| formula | symmetry | system | functional | result |
|---|---|---|---|---|
| Sn5Ru3Sc2 | I-43m | 99Ru nuclear gamma resonance (NGR) spectrum | DFT-r2SCAN | isomer shift against Ru metal (Ru) -0.48 mm/s; quadrupole coupling (Ru) 0.63 mm/s; field gradient Vzz (Ru) 8.16 ×10²¹ V/m²; field gradient's asymmetry (Ru) 0.02 |
| NbVPt4 | Pmmm | - | DFT-r2SCAN | mean Bader basin volume (Nb) 12.1 Å³; mean Bader basin volume (V) 9.7 Å³; mean Bader basin volume (Pt) 17.4 Å³ |